rev-vdW-DF2 run on HfCp(NMe2)3 adsorbed on bare β-Mo2N(001), coverage 0.69 per nm², intact (remark: the surface is metastable, as it has a lower form) finished: shortest bond from adsorbate N to surface Mo = 2.26 Å
vdW-DF2 run on NH3 adsorbed on bare Mo(110), coverage 0.89 per nm², intact finished: shortest bond from adsorbate N to surface Mo = 2.39 Å